DFT results

RPBE run on Si diffusion along the (11-21)[1-100] symmetric tilt grain boundary in hcp Ru (remark: the same calculation in r2SCAN missed its lab check) finished: migration barrier of the pair of substitutional Si and a vacancy on Ru sites (along [1-100]) = 1.27 eV, migration barrier of the pair of substitutional Si and a vacancy on Ru sites (along [11-2-6]) = 1.33 eV